Calculated properties

| compound | method | shortest nearest-neighbour distance across the interface [Å] | interface dipole barrier [eV] |
|---|---|---|---|
| Ibam Ba2ZnSb2(010) with a P6222 niobium digermanide (10-10) overlayer | r2SCAN+rVV10 | 2.93 | 1.25 |